DFT results

interstitially incorporated Zn in amorphous Ru37Ta37N26, optimized from starting points in the largest free-volume pockets, avg. over sites | DFT (r2SCAN) (remark: a learned potential made the glass) | Bader charge of Zn (at the easiest hop's saddle): 0.44 e | Bader volume of Zn (at the easiest hop's saddle): 11.8 Å³ | magnetic moment of Zn (at the easiest hop's saddle): 0 μB | distance from Zn to its nearest atom (at the easiest hop's saddle): 2.04 Å
baddeleyite-type HfO2, tantalum–barium defect pair (Ta_Hf–Ba_Hf), charge -2, spin 1/2, about C1 symmetry, nucleus: Ba with 7 O at 2.36 to 2.59 Å, part of the defect, 3.35 Å from the atom with the most spin | DD-PBE0 on HSE06 geometries | net spin on the atom (in its Voronoi cell): 0.001 electrons
zinc-blende GaP, tellurium–oxygen defect pair (Te_P–O_P), charge +1, spin 1/2, about C1 symmetry, nucleus: O with 3 Ga at 1.95 to 2.02 Å, part of the defect, 2.93 Å from the atom with the most spin | hybrid DFT (HSE06) (remark: this charge is never the stable one) | isotropic ¹⁷O hyperfine coupling a: -181 MHz | axial ¹⁷O hyperfine coupling b (A∥ = a + 2b): -6.55 MHz | quadrupole coupling eQVzz/h of ¹⁷O: 6.75 MHz | field-gradient asymmetry η: 0.12 | net spin on the atom (in its Voronoi cell): 0.097 electrons | net s spin on the atom (in its PAW sphere): 0.019 electrons
the aqueous equilibrium [Ga(C5H7O2)(H2O)4]²⁺ + C5H7O2⁻ ⇌ [Ga(C5H7O2)2(H2O)2]⁺ + 2 H2O, ligand, in any protonation state: acetylacetonate | PBE0-D3(BJ)/SMD//B3LYP-D4 with 12 explicit outer waters (remark: the same calculation in ωB97M-V/SMD missed its lab check; the method's mean absolute error on like measurements is 3.3 log units) | log10 of the binding constant at 25 °C: 11.4
cassiterite (SnO2), tin-site nickel (Ni_Sn), total spin moment of 3 μB in the -1 charge state and 2 μB in the -2 charge state | HISS (remark: the spin is unsure; such values missed their lab check) | relaxation energy (charge -1, from the geometry of charge -2): 0.82 eV | Huang Rhys factor (charge -1, from the geometry of charge -2): 12 | effective phonon energy (charge -1, along the -1/-2 configuration coordinate): 62 meV | relaxation energy (charge -2, from the geometry of charge -1): 0.82 eV | Huang Rhys factor (charge -2, from the geometry of charge -1): 13 | effective phonon energy (charge -2, along the -1/-2 configuration coordinate): 60 meV
amorphous In-Ga-Zn oxide (In:Ga:Zn = 3:2:1), O atom (neighbours Ga at 1.82 Å (which has 4 O), In at 2.11 Å (5 O), In at 2.12 Å (6 O); 2.75 Å from the defect) at an O vacancy (charge +2; the missing O was bonded to 1 In and 2 Ga; nearest metals In at 2.2 Å, Ga at 2.4 Å, Ga at 3.2 Å, In at 3.7 Å and Ga at 3.8 Å), 1 eV broadening, energy scale calibrated to ZnO's measured peak | LAK with a full core hole on r²SCAN geometries (remark: not checked against measurements; a learned potential made the glass) | peak cross-section of the O K-edge absorption (1st of 3 peaks): 1.25 Mb | peak cross-section of the O K-edge absorption (2nd of 3 peaks): 0.59 Mb | peak cross-section of the O K-edge absorption (3rd of 3 peaks): 0.38 Mb
HfO2:Ba,W (6.25 and 6.25 cat%, respectively) in the monoclinic P21/c phase, fully relaxed, single Hf28Ba2W2O64 SQS | DFT (r2SCAN) (remark: not checked against measurements) | calculated band gap (counting any defect levels): 2.93 eV
gas-phase adduct of RhCl(PF3)2 with H2O2 preceding protonolysis to Rh(OOH)(PF3)2 and HCl, total electron spin 0 | PW6B95-D3(BJ)//ωB97X-D3(BJ) (remark: not checked against measurements) | enthalpy at 298 K relative to the separated reactants: -94.2 kJ/mol